{"compound": "CdMgS2", "space_group": "#156", "system": "+3% uniaxial deformation along [0001]", "method": "PBE+D3(BJ)", "total energy per atom referenced to zero strain [meV atom⁻¹]": 3.870, "uniaxial tensile stress (negative in compression) [GPa]": 1.990}
{"compound": "rock salt sodium chloride", "system": "-1.6% uniaxial deformation along [110]", "method": "DFT-PBEsol", "total energy per atom referenced to zero strain [meV atom⁻¹]": 0.776, "uniaxial tensile stress (negative in compression) [GPa]": -0.569}
{"compound": "sodium hexafluorophosphate", "space_group": "#225", "system": "under biaxial strain of +4.5% in the (001) plane", "method": "vdW-DF-C09", "total energy per atom referenced to zero strain [meV atom⁻¹]": 13.90, "direction-averaged in-plane stress σip (positive for tension) [GPa]": 2.940}
{"compound": "BeSeTeZn", "space_group": "#160", "system": "under biaxial strain of -1% in the (0001) plane", "method": "PET-MAD-S 1.6 (machine-learned potential)", "total energy per atom referenced to zero strain [meV atom⁻¹]": 1.810, "direction-averaged in-plane stress σip (positive for tension) [GPa]": -1.329}
{"compound": "AlBN2", "space_group": "P3m1", "system": "-1.2% biaxial strain in the (10-10) plane", "method": "DFT-PBE", "total energy per atom referenced to zero strain [meV atom⁻¹]": 4.082, "direction-averaged in-plane stress σip (positive for tension) [GPa]": -6.372}
{"compound": "wurtzite ZnO", "space_group": "P63mc", "system": "-2.4% biaxial strain in the (0001) plane, other dimensions held", "method": "PET-MAD-S 1.6 (machine-learned potential)", "total energy per atom referenced to zero strain [meV atom⁻¹]": 14.78, "direction-averaged in-plane stress σip (positive for tension) [GPa]": -8.718}
{"compound": "gamma-titanium aluminide", "space_group": "#123", "system": "-2.4% uniaxial deformation along [110]", "method": "EAM (force field)", "total energy per atom referenced to zero strain [meV atom⁻¹]": 3.583, "uniaxial tensile stress (negative in compression) [GPa]": -2.794}
{"compound": "CuAu-ordered GaInP2", "space_group": "#115", "system": "ε_biax = +3% in the (001) plane, all other strains zero", "method": "rev-vdW-DF2", "total energy per atom referenced to zero strain [meV atom⁻¹]": 18.30, "direction-averaged in-plane stress σip (positive for tension) [GPa]": 4.027}
{"compound": "rock salt calcium oxide", "space_group": "#225", "system": "uniaxial ε_[001] = +3%, ε⊥ = 0", "method": "rigid-ion Morse (force field)", "total energy per atom referenced to zero strain [meV atom⁻¹]": 8.880, "uniaxial tensile stress (negative in compression) [GPa]": 6.471}
{"compound": "antifluorite lithium selenide", "space_group": "#225", "system": "-1% uniaxial deformation along [111]", "method": "DFT-PBE", "total energy per atom referenced to zero strain [meV atom⁻¹]": 0.430, "uniaxial tensile stress (negative in compression) [GPa]": -0.664}
{"compound": "face-centered cubic platinum", "system": "under biaxial strain of +2.4% in the (001) plane", "method": "MACE-MPA-0 (machine-learned potential)", "total energy per atom referenced to zero strain [meV atom⁻¹]": 7.434, "direction-averaged in-plane stress σip (positive for tension) [GPa]": 2.918}
{"compound": "2H-silicon carbide", "space_group": "#186", "system": "-2.4% uniaxial deformation along [0001]", "method": "DFT (LDA)", "total energy per atom referenced to zero strain [meV atom⁻¹]": 10.59, "uniaxial tensile stress (negative in compression) [GPa]": -14.11}